{"compound": "monoclinic Bi2CaO4", "space_group": "C2/m, #12", "system": "Sb_Bi defect, 1-in-8 replacement", "method": "hybrid DFT (HSE06)", "remark": "doubtful: it includes the strain energy of another functional's geometry", "substitutional energy [eV]": -0.47}
{"compound": "monoclinic In4TeSe2S", "space_group": "Pm, #6", "system": "In_Te[0] defect (site 1 of 2), 32-atom supercell, elemental reference states", "method": "r2SCAN+D3(BJ)", "E_f [eV]": 2.36}
{"compound": "monoclinic SnCuPd4", "space_group": "C2/m, #12", "method": "MACE-MPA-0 (machine-learned potential)", "volume [A^3/atom]": 15.7}
{"compound": "tetragonal BiTaTi2", "space_group": "P4/mmm, #123", "system": "(110) surface plane, thickness t = 7.4 Å", "method": "HISS", "remark": "doubtful: it includes the strain energy of another functional's geometry", "specific surface energy [J/m2]": 1.43}
{"compound": "ScGaAlInN4", "space_group": "Pm", "system": "Ti substituting for Sc, 1 in 4", "method": "hybrid DFT (HSE06)", "theoretical max. energy gap near EF [eV]": 2.808, "theoretical energy separation between the highest filled and lowest empty states [eV]": 0.000}
{"compound": "Cs4HgP2", "space_group": "R-3m", "system": "(11-20) surface, 12.2 Å film", "method": "hybrid DFT (HSE06)", "mean nearest-neighbor separation [Å]": 3.025, "geometric slab thickness excluding atomic radii [Å]": 9.755, "shortest nearest-neighbor distance [Å]": 2.395}
{"compound": "Li2BaTiO4", "space_group": "I-42m", "system": "neutral Ti vacancy, 32-atom cell", "method": "DFT-PBEsol", "average outward displacement of the defect's nearest neighbors [Å]": 0.536, "maximum atomic displacement in the host lattice [Å]": 0.567}
{"compound": "CsCl-type CoSi", "system": "Mn_Si defect, 1-in-16 replacement", "method": "DFT-PBEsol", "substitutional energy [eV]": 0.00}